crystal & system & method & quadrupole coupling constant C$_Q$(²⁷Al) [MHz] & Voronoi spin population of the atom [electrons] \\
\hline
AlN & C$_\text{N}$-S$_\text{N}$, charge +1, spin 1/2, about Cs symmetry, nucleus: Al with 2 N at 1.84 Å, 1 C at 1.94 Å and 1 S at 2.30 Å, 1.94 Å from the atom with the most spin & PBEsol on HSE06 geometries & 18.3 & 0.035 \\